| Crystal | System | Theory | Remark | Quadrupole coupling C_Q of ⁶⁷Zn [MHz] | Field-gradient asymmetry η |
|---|---|---|---|---|---|
| amorphous InGaZnO4 of low density (5.53 g/cm³) | Zn atom (bonded to 4 O at 1.93 to 2.07 Å) (the lower in coupling of 2 such), defect-free, quenched sample 7 | r2SCAN | such values missed their lab check; a learned potential made the glass | 19.1 | 0.88 |